At the GAM level, a neutral oxygen vacancy defect (Vac(O)) (next to 3 Pt) in a sheet of O6Pt2Sn (27-atom host supercell) (remark: doubtful) shows an electron affinity of 5.9 eV.